| crystal | space group | case | method | remark | substitution energy [eV] |
|---|---|---|---|---|---|
| Ni₂CuIn₂ | P3̄m1 | cobalt-on-copper substitution, substitution level 1/6 | HSE06 | - | -0.24 |
| NaTaN₂ | I4̄2d | silicon-on-nitrogen substitution, substitution level 1/16 | r2SCAN | - | 4.89 |
| scheelite-type barium molybdate | - | gadolinium-on-molybdenum substitution, substitution level 1/4 | PBEsol | - | 5.15 |
| YCuTe₂ | P2/m | phosphorus-on-tellurium substitution (next to 2 Cu), substitution level 1/16 | HSE06 | - | 1.14 |
| Nb₃Co | Pm3̄n | rhodium-on-cobalt substitution, substitution level 1/8 | r2SCAN+rVV10 | - | -1.21 |
| graphite (C) | P63/mmc | Be substituting for C (site 1 of 2), 1 in 48 | r2SCAN+rVV10 | doubtful: the cell's symmetry or starting geometry may have kept it from a lower structure | 5.36 |
| Zr3Pt5 | P4/mmm | Hf substituting for Zr (14-fold site), 1 in 12 | SOGGA | doubtful: it includes the strain energy of another functional's geometry | -0.18 |
| D022 TaAl3 | I4/mmm | Re substituting for Ta, 1 in 9 | PET-OMAD-S (machine-learned potential) | - | 0.79 |